Simulation summary

Formula	Case	Functional	Remark	Result
c-[C(CH(CH2)(CH3))CHCC(CH3)(O)CHCH] adsorbed on Ru(10-15)	-	optB88-vdW//rev-vdW-DF2	the same calculation in rev-vdW-DF2 missed its lab check	formation energy taking CH4(g), H2O(g) and H2(g) as reference states 7.18 eV
H interstitial defect in a low-density amorphous InGaZnO4 network (4.75 g cm⁻³)	mean over 7 sites with 1 Ga around the site, Fermi level at the conduction band minimum, against ½H2	DFT-HSE06	a learned potential made the glass; not checked against measurements	formation energy E_f of the -1 charge state (-1 state restricted to the hydride) 0.72 eV
MoHCp adsorbed on Mo(111)	-	optB88-vdW//rev-vdW-DF2	the same calculation in rev-vdW-DF2 missed its lab check	formation energy relative to Mo(s), CH4(g) and H2(g) 2.95 eV
Rh(C2H4)2Cp adsorbed on Rh(211) precovered with 15.7 H per nm²	1.78 nm² cell	r2SCAN+rVV10//rev-vdW-DF2	the same calculation in rev-vdW-DF2 missed its lab check on clean surfaces; the slab's lower magnetic state isn't used	formation energy (against Rh(C2H4)2Cp(g)) -1.11 eV